The (110) surface of WIr2Ga (space group P4/mmm) (6.0 Å film) was studied in DFT-PBEsol, where its N(E) within ~0.2 eV of EF equals 0.809 states/eV per atom.
Within DFT (r2SCAN), AgAl₃ (space group Pmmn) is found to have a N(E) within ~0.2 eV of EF of 0.280 states/eV per atom.
A slab model of the (001) surface of ZnInGa (about 12 Å thick (on the ordered crystal's own axes)) was studied in hybrid DFT (HSE06) (remark: doubtful), where its N(E) within ~0.2 eV of EF equals 0.319 states/eV per atom.
Within DFT-PBEsol, ScPd₂Ga (space group P6₃/mmc) is found to have a N(E) within ~0.2 eV of EF of 0.629 states/eV per atom, a polycrystalline shear modulus in the Voigt-Reuss-Hill approximation of 38.42 GPa, a Hill-averaged Young's modulus of 105.4 GPa, an elastic tensor component C11 of 200.8 GPa, an elastic tensor component C12 of 121.2 GPa and an elastic tensor component C13 of 99.34 GPa.
Within DFT-PBEsol, the Pd₇Ag₂ (101̄1) surface (space group P3̄1m) (10.6 Å film) is found to have a N(E) within ~0.2 eV of EF of 1.512 states/eV per atom.
A slab model of the (101) surface of BaCo₂N₂ (about 8 Å thick (on the ordered crystal's own axes)) was studied in DFT-PBEsol, where its N(E) within ~0.2 eV of EF equals 0.494 states/eV per atom.
Within hybrid DFT (HSE06), a (001) film of Mn2Zn5 (about 10 Å thick ({11-23} on the underlying hexagonal axes)) (remark: not the ground state) is found to have a N(E) within ~0.2 eV of EF of 0.288 states/eV per atom, a DOS spin polarization near EF of -12.73 % and a largest single-site spin moment (m_max) of 4.322 μ_B.
the NiGe (001) surface (space group P4/nmm) (14.4 Å film) was studied in DFT-PBEsol (remark: doubtful), where its N(E) within ~0.2 eV of EF equals 0.501 states/eV per atom.
A slab model of the (0001) surface of Rh (about 13 Å thick, with Ni for the outermost Rh) was studied in DFT (r2SCAN), where its N(E) within ~0.2 eV of EF equals 1.258 states/eV per atom, its DOS spin polarization near EF equals -11.06 % and its largest single-site spin moment (m_max) equals 1.030 μ_B.
Within DFT-PBEsol, the VNiGe (001) surface (space group P2₁/m) (6.7 Å film) is found to have a N(E) within ~0.2 eV of EF of 0.664 states/eV per atom.
MnRh2Sb (space group I4/mmm) was studied in DFT (r2SCAN), where its N(E) within ~0.2 eV of EF equals 0.332 states/eV per atom, its mean Fermi velocity ⟨vF⟩ equals 6.615 10⁵ m/s, its DOS spin polarization near EF equals 8.82 % and its largest single-site spin moment (m_max) equals 4.055 μ_B.
Within optB86b-vdW, a slab model of the (101̄0) surface of Ca₂Ag (about 7 Å thick, with Mg for the outermost Ca) is found to have a N(E) within ~0.2 eV of EF of 0.737 states/eV per atom.